First-principles data

Ti2RhSi2(100) surface [P4/mbm, No. 127], 6.1 Å slab by MACE-MPA-0 (machine-learned potential) -> surface energy 2.15 J/m2
Na2SiTeO6 [R3, No. 146], neutral V_Te defect, supercell size: 40 atoms, reference: pure elements by r2SCAN+D3(BJ) (remark: doubtful: it includes the strain energy of another functional's geometry) -> formation energy 12.53 eV
C15 ZrFe2, neutral Zr_Fe defect, simulation box of 24 atoms by r²SCAN -> density of states within about 0.4 eV of the Fermi level 0.631 states/eV per atom, spin polarisation near the Fermi level 2.34 %, net spin moment of the cell 26 μB, largest spin moment on one atom 2.448 μB
WMo7 [P4/mmm], neutral Mo-on-W antisite, 32-atom cell, W-rich by MACE-MPA-0 (machine-learned potential) -> formation energy 0.00 eV